First-principles data

dried amorphous SiO2 substrate with exposed, strained silicon sites and 1.4 × 10¹⁴ free OH groups per cm², intact adsorbed AlMe3, 0.69 nm⁻² coverage; r2SCAN on r2SCAN+rVV10 geometries (remark: one small patch, and a learned potential made the glass; the surface is metastable, as it has a lower form; partly dissociated, with a bond stretched by over 18%; at best metastable, as a reacted form is lower); ΔVL on adsorption with respect to the adsorbate-free substrate: -0.49 eV